First-principles data

Compound & Case & Functional & Remark & Result \\
\hline
wurtzite AlN alloyed with Ga and Y at 12.5% and 12.5% of the cation sites, respectively & relaxed lattice parameters and positions (zero stress), one Al$_{36}$Ga$_{6}$Y$_{6}$N$_{48}$ SQS, no configurational averaging & HSE & the same calculation in r2SCAN+rVV10 missed its lab check & electromechanical coupling factor kt² 8.9 % \\
amorphous InGaZnO4 of low density (4.75 g/cm³) & Ga atom (bonded to 5 O; 3.29 Å from the defect) at interstitial H (charge +1; as a hydroxyl; nearest metals Zn at 2.6 Å, In at 2.6 Å, In at 2.7 Å, Ga at 3.3 Å and Ga at 3.6 Å) & LAK on r2SCAN geometries & such values missed their lab check; a learned potential made the glass; includes a lasting rearrangement of the glass & C_Q (e²qQ/h) of ⁷¹Ga 16.6 MHz \\
the gas-phase ligand exchange ZrF4 + BH3 → ZrHF3 + BH2F & - & collision-limit rate theory on ωB97M-V//ωB97X-D3(BJ) & not checked against measurements; no saddle was found, and the real rate may be far lower & log₁₀ of the upper-bound fraction of reactive collisions at 100 °C (infinite-pressure limit) -8.4; log₁₀ of the upper-bound fraction of reactive collisions at 200 °C (infinite-pressure limit) -6.4; log₁₀ of the upper-bound fraction of reactive collisions at 300 °C (infinite-pressure limit) -5.1; log₁₀ of the upper-bound fraction of reactive collisions at 400 °C (infinite-pressure limit) -4.2 \\
α-cristobalite SiO$_{2}$ (101) with silanol number α$_{OH}$ = 4.9 nm⁻² (single silanols) & C atom (in C2H6In; bonded to 3 H and In; one of 2 alike) of the adsorbed product of the step O-H* + InMe3 → O-InMe2* + CH4, adsorbate coverage of 0.61 per nm² & r2SCAN ΔSCF on r2SCAN+rVV10 geometries & its lab check passed, but had no case like this; the product may have lower forms & C 1s core ionization energy (relative to the vacuum level of the surface with no adsorbate, calibrated using one experimental peak) 289.33 eV \\